Computed values

We ran r²SCAN+D3(BJ) on C14H12O8S4 (No. 2) (uniaxial strain ε = +1.2% along [100]) and found that its calculated direct band gap is 0.953 eV. We ran SevenNet-0 (machine-learned potential) on Sn2LaTaO6 (R-3) and found that its E_f is -2.32 eV per atom. We ran hybrid DFT (HSE06) on the ruthenium platinum cobalt germanide RuPt2CoGe2 (No. 187) and found that its calculated band-gap energy is 0.00 eV. When the Fe-Ni-Al compound FeNi2Al4 (No. 139) is calculated with MACE-MPA-0 (machine-learned potential), the wavenumber of the lowest-lying optical phonon at the Brillouin zone centre (negative if imaginary) is 80.87 cm⁻¹. We ran DFT (PBEsol) on the Rh-Sn compound RhSn2 (No. 140) (under biaxial strain of +2% in the (001) plane) and found that its near-Fermi-level density of states (DOS, window half-width ≈ 0.2 eV) is 0.375 states/eV per atom and its average of the two in-plane principal stresses (tension taken as positive) is 4.359 GPa. We ran vdW-DF2 on the Pd-Au-Ga compound Pd3Au2Ga2 (No. 12) (remark: doubtful: it includes the strain energy of another functional's geometry) and found that its E_f is -0.17 eV per atom. We ran DFT-LDA on FePd3B4 (Pmm2) (spins 120° spiral) and found that its largest local magnetic moment (spin contribution) is 1.006 μ_B. When the calcium zinc oxide Ca3ZnO (No. 221) is calculated with hybrid DFT (HSE06), the near-Fermi-level density of states (DOS, window half-width ≈ 0.2 eV) is 0.440 states/eV per atom. When Cs3PSeS2 (No. 9) is calculated with DFT (PBEsol), the E_f is -0.95 eV per atom. As measured, unstrained HfO2 (phase not stated) has a band gap of 5.8 eV. We ran hybrid DFT (HSE06) on orthorhombic-II HfO2 (uniaxial strain ε = -1% along [010]) and found that its calculated band-gap energy is 4.81 eV. We ran hybrid DFT (HSE06) on Ag15P4S16Cl3 (No. 220) (under biaxial strain of -1.5% in the (110) plane) and found that its calculated band-gap energy is 2.51 eV. We ran DFT (PBEsol) on n = 3 Ruddlesden–Popper Ti3Sr4O10 (under 12 GPa) and found that its me* is 0.56 m_e. We ran PET-OMAD-S+D3(BJ) (machine-learned potential) on LiCd2InSe4 (I-42m) and found that its B0 is 45 GPa. In the lab, unstrained ZnGeAs2 (chalcopyrite, I-42d) shows a band gap of 1.15 eV (at Γ). When chalcopyrite ZnGeAs2 (No. 122) ((100)-plane biaxial strain: +3%, cell clamped out of plane) is calculated with hybrid DFT (HSE06), the calculated direct band gap is 0.580 eV, the elastic strain energy is 18.25 meV/atom and the average of the two in-plane principal stresses (tension taken as positive) is 4.119 GPa. When SnGe2STe2 (No. 164) (under 2 GPa) is calculated with DFT (r2SCAN), the calculated band-gap energy is 0.00 eV. When ordered CdS0.75Se0.25 (No. 6) ([100]–[001] shear strain: +4.5%) is calculated with hybrid DFT (HSE06), the me* is 0.15 m_e. We ran DFT-LDA on the Mo-Au compound MoAu2 (No. 63) and found that its calculated band-gap energy is 0.00 eV. We ran DFT (PBEsol) on the Ca-Cr-Rh compound Ca2CrRh3 (No. 166) and found that its V/N is 17.1 Å³/atom. When the Pd-Ag-Au-In compound PdAg3Au3In5 (No. 156) is calculated with N12, the V/N is 21.5 Å³/atom. We ran DFT (PBEsol) on the Ta-Mo-Co-Al compound Ta2MoCo6Al3 (No. 123) and found that its V/N is 12.3 Å³/atom. When the sodium zinc bromide Na2ZnBr4 (No. 65) ((001)-plane biaxial strain: +2%, cell clamped out of plane) is calculated with GLLB-SC, the calculated direct band gap is 5.503 eV. We ran GFN1-xTB (tight binding) on ordered Sn0.5Ge3.5C (No. 119) and found that its near-Fermi-level density of states (DOS, window half-width ≈ 0.2 eV) is 0.216 states/eV per atom. We ran AM05 on La2PdNiSb2 (P-6m2) and found that its E_f is -0.99 eV per atom. We ran BEEF-vdW on CBrF3 (No. 36) (lattice parameters set to CClF3 values) and found that its calculated direct band gap is 4.885 eV.